Computed values

hexagonal TaNiP (space group No. 194), at the lattice parameters of HfNiP by SCAN -> total magnetic moment per atom 0.00 μB/atom
hexagonal SrCo3Ga2 (space group No. 191) by r2SCAN -> total magnetic moment per atom 0.59 μB/atom
tetragonal Fe5Ni (space group No. 123), +3% [001] uniaxial strain, lateral dimensions fixed by LDA+SOC (remark: not the ground state) -> total magnetic moment per atom 2.10 μB/atom
RuCo8 (space group I4/mmm) by PBEsol+SOC -> total magnetic moment per atom 1.51 μB/atom
tetragonal Sr2TiRuO6 (space group No. 87), external pressure of 5 GPa by HSE06 -> total magnetic moment per atom 0.20 μB/atom
rhombohedral EuOH (space group No. 166), (0001) plane strained biaxially by -4.5%, remaining dimensions unchanged by HSE06 -> total magnetic moment per atom 2.00 μB/atom
FeRu3Al4 (space group P4/mmm), on the lattice of FeNi3Al4 by SCAN -> total magnetic moment per atom 0.11 μB/atom
tetragonal NaMnSb (space group No. 129), uniaxial [100] strain of -1.5% by HLE17 -> total magnetic moment per atom 0.00 μB/atom
ZnCrF6 (space group R-3), +2.4% uniaxial strain along [0001] by LDA+U (remark: doubtful: the cell isn't fully relaxed) -> total magnetic moment per atom 0.25 μB/atom
rhombohedral CrCu3TeSe3 (space group No. 160) by HISS -> total magnetic moment per atom 0.13 μB/atom
cubic HfRu3N4 (space group No. 221) by PBEsol+SOC -> total magnetic moment per atom 0.29 μB/atom
half-Heusler GdPdSb by MVS -> total magnetic moment per atom 2.33 μB/atom